Calculated properties

Calculations on neutral Li_i in Hf2ZrTiO8 in Pm (24-atom host supercell, chemical potentials taken from the elemental phases) with PBE (remark: doubtful) yield a defect formation energy of -0.68 eV.
With PBEsol, we obtain for Sc3P2 in P4/m (remark: doubtful: it includes the strain energy of another functional's geometry) an energy of formation of -1.30 eV per atom.